{"formula": "intermetallic RhAg7", "sg": "Fm-3m, #225", "xc": "MACE-MPA-0 (machine-learned potential)", "energy of formation [eV per atom]": 0.1}
{"formula": "RuCoSi4 (ruthenium cobalt silicide)", "sg": "R-3m, #166", "xc": "MACE-MPA-0 (machine-learned potential)", "energy of formation [eV per atom]": -0.4}